Calculated properties

r2SCAN meta-GGA predicts that La2CaO4 in Fd-3m, no. 227 has a hole mass (harmonic mean over directions) of 2.369 m_e, a shear modulus (Hill average) of 36.60 GPa, a Young's modulus (Hill average) of 97.47 GPa, an elastic constant C11 of 137.4 GPa and an elastic constant C12 of 75.90 GPa.

DFT-LDA gives PbSrSbBr in R3m a hole mass (harmonic mean over directions) of 0.421 m_e.

r2SCAN meta-GGA predicts that NbGaBa2O6 in Fm-3m, no. 225 (remark: doubtful) has a hole mass (harmonic mean over directions) of 1.318 m_e.

r2SCAN meta-GGA gives ordered Si0.5Ge0.5O2 in Cmmm, no. 65 a hole mass (harmonic mean over directions) of 1.270 m_e.

DFT (PBEsol) gives Na3InCl6 in R3 (remark: doubtful) a hole mass (harmonic mean over directions) of 3.628 m_e.

TM predicts that YGeNO2 in Imma, no. 74 has a hole mass (harmonic mean over directions) of 0.747 m_e.

DFT (PBEsol) predicts that Ti2ZrBa3O9 in Amm2, no. 38 (-1% biaxial strain in the (001) plane) (remark: doubtful) has a hole mass (harmonic mean over directions) of 1.239 m_e.

r2SCAN meta-GGA gives YbLiSe2 in R-3m, no. 166 (on the lattice of LiYbS2) (remark: 4f levels left out) a hole mass (harmonic mean over directions) of 0.501 m_e.

DFT (PBEsol) gives ordered GeSe0.25Te0.75 in Cm, no. 8 (+1.8% shear strain between [010] and [001]) (remark: doubtful: the gap is so narrow that the bands may be inverted) a hole mass (harmonic mean over directions) of 0.117 m_e.

r2SCAN meta-GGA gives rhombohedral GaLaO3 (+5.4% shear strain between [0001] and [1-100]) a hole mass (harmonic mean over directions) of 1.293 m_e, an energy relative to the unstrained cell of 9.148 meV/atom and a shear stress of 4.623 GPa.

mTASK predicts that Zn2Si2P3Sb in C2, no. 5 (on the lattice of Zn2Si2As3Sb) has a hole mass (harmonic mean over directions) of 0.259 m_e.

GFN1-xTB (tight binding) predicts that ordered Hf0.25Ti0.75O2 in Immm, no. 71 (-0.8% uniaxial strain along [100]) has a hole mass (harmonic mean over directions) of 0.807 m_e, an energy relative to the unstrained cell of 0.561 meV/atom and a uniaxial stress, positive in tension of -2.300 GPa.

mBEEF gives C16H6Cl2N4 in P2_1/c, no. 14 (at 1 GPa) (remark: doubtful: the cell may not be fully relaxed) a hole mass (harmonic mean over directions) of 2.744 m_e.

GFN1-xTB (tight binding) gives W3S5Se in P3m1, no. 156 (remark: doubtful: it relaxed to a cell whose proportions differ from the given one's by over 8%) a hole mass (harmonic mean over directions) of 0.715 m_e, a shear modulus (Hill average) of 39.85 GPa, a Young's modulus (Hill average) of 98.29 GPa, an elastic constant C11 of 205.0 GPa and an elastic constant C12 of 36.49 GPa.

HSE06 hybrid DFT predicts that LaBa2SbO6 in Fm-3m, no. 225 (on the lattice of Ba2DySbO6) (remark: doubtful) has a hole mass (harmonic mean over directions) of 0.965 m_e.

TASK predicts that ZrHfCd2N4 in P2/m, no. 10 (remark: doubtful) has a hole mass (harmonic mean over directions) of 0.604 m_e.